compound & space group & system & method & calculated widest gap near the Fermi level [eV] & calculated gap between filled and empty levels [eV] \\
\hline
SnTiS$_{4}$ & P$\bar{3}$m1, No. 164 & -1.2% biaxial strain in the (0001) plane & r2SCANh & 1.042 & 1.042 \\